| Crystal | Symmetry | System | Functional | Result |
|---|---|---|---|---|
| W2MoSi6 (110) surface | I4/mmm | 4.5 Å thick film | optB88-vdW | calculated electronic band gap 0.00 eV |
| tetragonal germanium oxide | - | neutral V_O center, 48-atom cell, Ge-rich growth conditions | PBEsol | energy of formation 1.98 eV |
| ordered Cd0.5Zn0.5Te (010) surface | Cm | 8.8 Å thick film | r2SCAN | valence band maximum below the vacuum level 5.51 eV |
| Cs3BrI2 | P4/mmm | (110) surface, 12.5 Å film | HSE06@PBE | calculated Eg (direct) 4.590 eV |